Simulation summary

1. YNbN2O (space group Ima2): MACE-MPA-0+D3(BJ) (machine-learned potential) bulk modulus B0 180 GPa